Computed values

Formula  Space group  Method  Remark  Energy relative to the composition-weighted average of KTaO₃ and KBiO₃ in their Pm3̄m forms [meV/atom]
K2TaBiO6  Fm-3m  DFT (PBE)  doubtful: the cell and its end members may not have kept one structure  7.625